According to r2SCAN with HSE06 band edges, Cl on O's site in NaVO2F2 in P21 (site 2a at 0.22 0.04 0.56, in the growth that favours it most) (remark: further charges may be stable) has a formation energy with the Fermi level at midgap of 0.07 eV.
At the r2SCAN with HSE06 band edges level, the silver self-interstitial in monoclinic Ag₃HfF₇ (silver hafnium fluoride) in Cm, No. 8 (in the growth environment that most promotes this defect) shows a formation energy with the Fermi level at midgap of 0.33 eV.
At the r2SCAN with HSE06 band edges level, Zr on La's site in La2Ti2O7 in P21 (site 2a at 0.28 0.1 0.61, in the growth that favours it most) shows a formation energy with the Fermi level at midgap of -0.75 eV.
At the r2SCAN with HSE06 band edges level, niobium at the zirconium position in monoclinic lanthanum zirconate (La₂Zr₂O₇) in C2/m, No. 12 (in the growth environment that most promotes this defect) shows a formation energy with the Fermi level at midgap of -1.02 eV.
According to r2SCAN with HSE06 band edges, phosphorus at the hafnium position in monoclinic hafnium oxide (in the growth environment that most promotes this defect) has a formation energy with the Fermi level at midgap of 2.72 eV.
At the r2SCAN with HSE06 band edges level, tantalum at the zirconium position in monoclinic BaZr₂F₁₀ (barium zirconium fluoride) in C2/c, No. 15 (in the growth environment that most promotes this defect) shows a formation energy with the Fermi level at midgap of -1.41 eV.
According to r2SCAN with HSE06 band edges, nickel at the magnesium position in orthorhombic ordered Mg₀.₇₅Hg₀.₂₅O in Cmmm, No. 65 (2a site (0, 0, 0), in equilibrium with the host's decomposition products) has a formation energy with the Fermi level at midgap of -0.06 eV.
According to r2SCAN with HSE06 band edges, vanadium at the hafnium position in monoclinic HfKS₂F in P2₁/m, No. 11 (in the growth environment that most promotes this defect) has a formation energy with the Fermi level at midgap of 0.92 eV.
According to r2SCAN with HSE06 band edges, hafnium at the yttrium position in orthorhombic yttrium oxyfluoride (YOF) in Pnma, No. 62 (in the growth environment that most promotes this defect) (remark: further charges may be stable) has a formation energy with the Fermi level at midgap of -0.49 eV.
According to r2SCAN with HSE06 band edges, a bismuth antisite on the yttrium site in triclinic Y₃BiO₇ (yttrium bismuth oxide) in P1̄, No. 2 (2i site, fractional coordinates 0.46, 0.99, 0.25, in equilibrium with the competing phases the host would decompose into) (remark: further charges may be stable) has a formation energy with the Fermi level at midgap of 0.25 eV.
According to r2SCAN with HSE06 band edges, aluminum at the germanium position in orthorhombic silver metagermanate (Ag₂GeO₃) in P2₁2₁2₁, No. 19 (chemical potential limit: equilibrium with host decomposition phases) (remark: further charges may be stable) has a formation energy with the Fermi level at midgap of 1.02 eV.
According to r2SCAN with HSE06 band edges, lanthanum at the barium position in rhombohedral Ba₃Lu₄O₉ (barium lutetium oxide) in R3, No. 146 (3a position (0, 0, 0), optimal growth conditions for forming this defect) (remark: further charges may be stable) has a formation energy with the Fermi level at midgap of -1.16 eV.
According to r2SCAN with HSE06 band edges, the nitrogen self-interstitial in orthorhombic Ba₅Si₂N₆ in P2₁2₁2₁, No. 19 (chemical potential limit: equilibrium with host decomposition phases) has a formation energy with the Fermi level at midgap of 1.49 eV.
At the r2SCAN with HSE06 band edges level, vanadium at the tantalum position in wolframite-type gallium tantalate (in the growth environment that most promotes this defect) (remark: further charges may be stable) shows a formation energy with the Fermi level at midgap of 0.58 eV.
At the r2SCAN with HSE06 band edges level, tungsten at the antimony position in double perovskite YSr₂SbO₆ (in the growth environment that most promotes this defect) (remark: further charges may be stable) shows a formation energy with the Fermi level at midgap of -0.45 eV.
At the r2SCAN with HSE06 band edges level, cobalt at the titanium position in tetragonal barium titanate (in the growth environment that most promotes this defect) (remark: By its imaginary polar vibration the perfect crystal would distort at 0 K, and these numbers are for the undistorted form) shows a formation energy with the Fermi level at midgap of 0.54 eV.
At the r2SCAN with HSE06 band edges level, magnesium at the gallium position in orthorhombic lanthanum gallate (in the growth environment that most promotes this defect) shows a formation energy with the Fermi level at midgap of -0.53 eV.
According to r2SCAN with HSE06 band edges, lead at the bismuth position in orthorhombic bismuth vanadate (BiVO₄) in Pbcn, No. 60 (in the growth environment that most promotes this defect) has a formation energy with the Fermi level at midgap of 0.34 eV.
At the r2SCAN with HSE06 band edges level, interstitial hydrogen in rhombohedral ordered Ba₁.₅Sr₀.₅ZnWO₆ in R3m, No. 160 (in the growth environment that most promotes this defect) (remark: further charges may be stable) shows a formation energy with the Fermi level at midgap of 0.49 eV.
At the r2SCAN with HSE06 band edges level, iron at the niobium position in monoclinic CuNb₃O₈ (copper niobium oxide) in P2₁/c, No. 14 (Wyck. 4e, frac. coords 0.25 0.75 0.42, defect's lowest-energy growth limit) (remark: further charges may be stable) shows a formation energy with the Fermi level at midgap of -0.68 eV.
At the r2SCAN with HSE06 band edges level, aluminum at the tin position in tetragonal zinc orthostannate (Zn₂SnO₄) in P4₁22, No. 91 (in the growth environment that most promotes this defect) shows a formation energy with the Fermi level at midgap of 1.44 eV.
At the r2SCAN with HSE06 band edges level, titanium at the aluminum position in orthorhombic silver aluminate (AgAlO₂) in Pna2₁, No. 33 (chemical potential limit: equilibrium with host decomposition phases) (remark: further charges may be stable) shows a formation energy with the Fermi level at midgap of 0.24 eV.
According to r2SCAN with HSE06 band edges, chlorine at the oxygen position in orthorhombic Ba₂Ga₆O₁₁ (barium gallium oxide) in Pnnm, No. 58 (4g (0.06, 0.3, 0), in the defect's most favourable growth limit) (remark: further charges may be stable) has a formation energy with the Fermi level at midgap of 1.12 eV.
At the r2SCAN with HSE06 band edges level, interstitial hydrogen in tetragonal AgBi₄F₁₃ (silver bismuth fluoride) in I4̄, No. 82 (in the growth environment that most promotes this defect) shows a formation energy with the Fermi level at midgap of 1.16 eV.